DFT results

r2SCAN run on K2NaFeO2 [Ama2, orthorhombic] finished: formation energy = -1.24 eV/atom